crystal	symmetry	functional	remark	heat of formation [eV/atom]
MgAuCl3	No. 148	vdW-DF-cx	doubtful: it includes the strain energy of another functional's geometry	-1.26
Ru2CoAl4	No. 166	r2SCAN	-	-0.49